DFT results

MFM capacitor at 0 V (ferroelectric: tetragonal P4mm BaTiO₃ (001), both electrodes: Pt (001)), 17 cation planes thick, ending in BaO, fcc Pt strained to fit the film, abrupt single-domain model, at the interface that the polarization points away from by r2SCAN+rVV10 (remark: not checked against measurements) → number of contacts per unit area between film O and electrode Pt atoms 6.4 per nm², closest O(film)···Pt(electrode) contact 2.09 Å, mean separation of film O and electrode Pt atoms in contact across the interface 2.09 Å, number of contacts per unit area between film Ba and electrode Pt atoms 31.8 per nm², closest Ba(film)···Pt(electrode) contact 2.89 Å, mean separation of film Ba and electrode Pt atoms in contact across the interface 3.56 Å
MFM capacitor at 0 V (ferroelectric: tetragonal P4mm PbTiO₃ (001), both electrodes: Pt (001)), 17 cation planes thick, ending in PbO, fcc Pt strained to fit the film, abrupt single-domain model, with Ca in place of all the outermost cations at its top interface, polarized away from the top interface, at the interface that the polarization points away from by r2SCAN+rVV10 (remark: not checked against measurements) → number of contacts per unit area between film O and electrode Pt atoms 6.6 per nm², closest O(film)···Pt(electrode) contact 1.95 Å, mean separation of film O and electrode Pt atoms in contact across the interface 1.95 Å, number of contacts per unit area between film Ca and electrode Pt atoms 6.6 per nm², closest Ca(film)···Pt(electrode) contact 2.94 Å, mean separation of film Ca and electrode Pt atoms in contact across the interface 2.94 Å
ferroelectric orthorhombic (Pca2_1) Hf₀.₅Zr₀.₅O₂(111) sandwiched between short-circuited Pt(111) electrodes, 4 cation planes thick, ordered alloy, fcc Pt strained to fit the film, abrupt single-domain model, polarization counted from cubic fluorite, at the interface that the polarization points toward by r2SCAN+rVV10 (remark: not checked against measurements; an electrode reconstructed) → number of contacts per unit area between film O and electrode Pt atoms 4.4 per nm², closest O(film)···Pt(electrode) contact 2.06 Å, mean separation of film O and electrode Pt atoms in contact across the interface 2.07 Å, number of contacts per unit area between film Hf and electrode Pt atoms 15.5 per nm², closest Hf(film)···Pt(electrode) contact 2.88 Å, mean separation of film Hf and electrode Pt atoms in contact across the interface 3.35 Å